bare Mo(110), surface Mo atom (bonded to 10 Mo, and to 2 C and Ru of the adsorbate; level with the adsorbate-free surface's top heavy atom) beside reacted tricarbonyl(2,3-dimethylbutadiene)ruthenium (split into C8H10O2Ru (on Mo) and CO (on Mo)), coverage 0.89 per nm² by r2SCAN on r2SCAN+rVV10 geometries (remark: other products may be lower) → Q_Bader of Mo (ground state) 0.44 e, q_Bader(Mo) with the core hole (hole charge included) -0.05 e